PBE predicts that TiSiO4 in F-43m has a frequency of the lowest Γ-point optical mode (negative values denote imaginary frequencies) of 21.49 cm⁻¹, an average electronic part of the relative permittivity of 2.600, an orientationally averaged refractive index in the long-wavelength limit of 1.612 and a double refraction (ne − no) of 0.000.
LAK gives hafnium tin oxide (HfSnO4) in Cmmm ((001) biaxial strain, ε∥ = +2.4%, ε⊥ = 0) a calculated minimum direct band gap of 3.003 eV.
PET-MAD-S 1.6+D3(BJ) (machine-learned potential) gives BiCuPCl in P3m1 an atomic volume of 25.5 Å³/atom.
PBE+D3(BJ) predicts that ordered In0.5Ga0.5AlO3 in Cm (remark: doubtful: it includes the strain energy of another functional's geometry) has a formation enthalpy of -2.34 eV atom⁻¹.
optB88-vdW gives ReSn3S4Se4 in P3m1 (pressurized to 4 GPa) a calculated band gap of 0.00 eV.
PW91 gives B1 YN a K0 of 161 GPa.
MACE-MPA-0 (machine-learned potential) gives In2GaAlO4 in P-31m a formation enthalpy of -1.86 eV atom⁻¹.
PBE0 gives lithium zinc titanium hydride (Li2ZnTiH8) in P-1 (uniaxial [001] strain of +3%) a calculated minimum direct band gap of 3.113 eV.